crystal; space group; functional; result
CsBa2Br4Cl; I4/mcm, no. 140; DFT-HSE06; theoretical smallest direct gap 5.57 eV
thortveitite-type manganese pyrophosphate; C2/m, no. 12; DFT-PBE; theoretical band gap Eg 2.56 eV